Computed values

Formula  System  Functional  Remark  Solution energy at the lowest site (from the free gas, negative if bound, median over 5 cells) [eV]
a-SiO2 (normal density, bond-switching model)  one CO2 molecule  PBE0-D3(BJ) on r2SCAN+rVV10 geometries  not checked against measurements; the glass is a bond-switching model  -0.42